Q: What does RPBE//rev-vdW-DF2 give for the reaction Ru(EtCp)(dmpd)* → Ru(dmpd)* + (EtCp)* on Ru(10-15) precovered with 5.9 CO per nm² (1.69 nm² cell, dmpd: 2,4-dimethylpentadienyl) (remark: any barrier to entering the layer is left out; no saddle was found on the path; the top lies below the separated reactants or products)?
A: The peak energy of the proposed reaction pathway with respect to the gaseous reactant is 0.73 eV.